CsCrO₃F (cesium fluorochromate) [Cc] was studied in BSE on r2SCAN, where its O K-edge linear dichroism equals 5.31 Mb and its redshift of the first oxygen K-edge peak from the conduction band onset by the Bethe-Salpeter equation equals 4.9 eV.